Calculated properties

Calculations on La3Pd4Zn2 (C2/m) with r2SCAN yield a compression modulus of 76 GPa.